Calculated properties

GGA-PBEsol predicts that the band of the bend of OH bonded to two Al and Hf (the lower in wavenumber of 2 such; one mode per cell) at the reacting site after the step O-H* + O-Hf(OH)3* → (O)2Hf(OH)2* + H2O (earlier: HfCl4 binds at O-H and loses Cl as HCl, then H2O replaces the grafted group's Cl with OH, releasing HCl (three times)) on hydroxylated alpha-Al2O3 (0001) carrying 15.3 × 10¹⁴ bridging OH/cm² (1.4 nm² surface cell) (remark: not checked against measurements; the product may have lower forms; rough, from few k-points) has an infrared intensity (per cell, summed over both in-plane directions) of 460 km/mol. GGA-PBEsol gives the band of the Hf-Cl stretch of Cl bonded to Hf (mixed with the motion of the slab's own bonds; one mode per cell) at the reacting site before the step O-HfCl3* + H2O → O-HfCl2(OH)* + HCl (earlier: HfCl4 binds at O-H and loses Cl as HCl) on OH-terminated amorphous InGaZnO4 (6.9 OH nm⁻²) (1.2 nm² surface cell) (remark: not checked against measurements; one small patch, and a learned potential made the glass; other bonds also changed, which the equation doesn't show; less sure, as it couples to atoms that were held; rough, from few k-points) an infrared intensity (per cell, summed over both in-plane directions) of 110 km/mol. rev-vdW-DF2 predicts that the band of the bend of GeH bonded to three Si (2 modes per cell) at the reacting site after the step H2O(g) → OH* + H* (at neighbouring atoms of two dimers in one row (bare Ge and bare Ge)) on clean Si(001)-2×1 (2.4 nm² cell) (remark: not checked against measurements; the product may have lower forms) has an infrared intensity (per cell, field normal to the surface) of 0.0 km/mol. GGA-PBEsol gives the band of the antisymmetric Hf-Cl stretch of Cl bonded to Hf (one mode per cell) at the reacting site after the step Ge-O-H* + HfCl4 → Ge-O-HfCl3* + HCl (earlier: GeCl4 binds at O-H and loses Cl as HCl, then H2O replaces the grafted group's Cl with OH, releasing HCl (three times)) on low-cristobalite SiO2(101) (single-silanol coverage: 4.9 nm⁻²) (1.6 nm² surface cell) (remark: not checked against measurements; the product may have lower forms; less sure, as it couples to atoms that were held) an infrared intensity (per cell, field normal to the surface) of 0.2 km/mol. r2SCAN+rVV10 predicts that the band of the symmetric C-H stretch of CH3 bonded to C (the higher in wavenumber of 2 such; one mode per cell) at the reacting site after the step ZnEt2 → ZnEt* + Et* on bare rhodium (111) substrate (1.0 nm² surface cell) (remark: not checked against measurements; the product may have lower forms) has an infrared intensity (per cell, field normal to the surface) of 0.2 km/mol. r2SCAN+rVV10 gives the band of the bend of OH bonded to two Zr (the highest in wavenumber of 3 such; 3 modes per cell) at the reacting site before the step O-H* + MoO2Cl2 → O-MoO2Cl* + HCl on hydroxylated monoclinic ZrO2(001), with 7.5 bridging OH per nm² (1.1 nm² cell) (remark: not checked against measurements) an infrared intensity (per cell, field normal to the surface) of 5.5 km/mol. GGA-PBEsol gives the band of the N-H stretch of weakly hydrogen-bonded NH bonded to three Ga (one mode per cell) at the reacting site after the step N-H* + SiMe3(NMe2) → N-SiMe3* + HNMe2 on GaN(10-10) passivated with one NH2 group on every outermost Ga and one H atom on every outermost N (1.0 nm² surface cell) (remark: not checked against measurements; another conformer than in r2SCAN+rVV10; the product may have lower forms; rough, from few k-points) an infrared intensity (per cell, summed over both in-plane directions) of 130 km/mol. rev-vdW-DF2 predicts that the band of the bend of NH bonded to two Si (the 3rd highest in wavenumber of 3 such; one mode per cell) at the reacting site after the step N-H* + Si(nPr)Cl3 → N-Si(nPr)Cl2* + HCl on β-Si3N4(0001) surface terminated with 6.0 NH2 and 6.0 NH per nm² (1.5 nm² surface cell) (remark: not checked against measurements; the product may have lower forms) has an infrared intensity (per cell, field normal to the surface) of 2.2 km/mol. r2SCAN+rVV10 gives the band of the rock of CH3 bonded to Ru and Si (mixed with the rock of CH3 bonded to Si; the highest in wavenumber of 3 such; one mode per cell) at the reacting site before the step SiMe3* → SiMe2* + Me* (earlier: SiMe3(NMe2) dissociates at its bond to NMe2) on bare Ru(0001) (1.0 nm² cell) (remark: not checked against measurements) an infrared intensity (per cell, field normal to the surface) of 34 km/mol. GGA-PBEsol gives the band of the wag of NH2 bonded to two Hf (2 modes per cell) at the reacting site after the step N-H* + HfCl4 → N-HfCl3* + HCl on amine-functionalized monoclinic HfO2(001) (3.8 bridging NH2 per nm², 3.8 bridging OH per nm²) (1.1 nm² surface cell) (remark: not checked against measurements; the product may have lower forms) an infrared intensity (per cell, field normal to the surface) of 12 km/mol. rev-vdW-DF2 predicts that the band of the symmetric Mo-N stretch of NH bonded to C and two Mo (mixed with the skeletal bend at C bonded to two C, Mo and N; one mode per cell) at the reacting site after the step aniline → NHPh* + H* (aniline dissociates at a bond to H) on bare Mo(110) (1.1 nm² cell) (remark: not checked against measurements; the product may have lower forms) has an infrared intensity (per cell, field normal to the surface) of 0.4 km/mol. rev-vdW-DF2 gives the band of the bend of OH bonded to Hf and two La (the highest in wavenumber of 3 such; one mode per cell) at the reacting site before the step O-H* + O-HfCl3* → (O)2HfCl2* + HCl (earlier: HfCl4 binds at O-H and loses Cl as HCl) on hydroxylated hexagonal La2O3(0001) surface with 10.0 OH/nm² (1.2 nm² surface cell) (remark: not checked against measurements; one of several forms of this termination) an infrared intensity (per cell, field normal to the surface) of 60 km/mol. r2SCAN+rVV10 gives the band of the scissor of SiH2 bonded to C and Si (one mode per cell) at the reacting site after the step SiH3CH3(g) → SiH2CH3* + H* (at the two atoms of one dimer (bare Si and bare Si)) on 2×1 reconstruction of clean Si0.5Ge0.5(001) (2.5 nm² surface cell) (remark: not checked against measurements; the product may have lower forms) an infrared intensity (per cell, field normal to the surface) of 1.5 km/mol. r2SCAN+rVV10 predicts that the band of the antisymmetric C-H stretch of CH3 bonded to N (mixed with the C-H stretch of CH3 bonded to N; the 3rd highest in wavenumber of 3 such; 2 modes per cell) at the reacting site after the step Hf(NMe2)4 → Hf(NMe2)3* + NMe2* on uncovered AlN(10-10) (0.9 nm² surface cell) (remark: not checked against measurements; the product may have lower forms) has an infrared intensity (per cell, field normal to the surface) of 37 km/mol.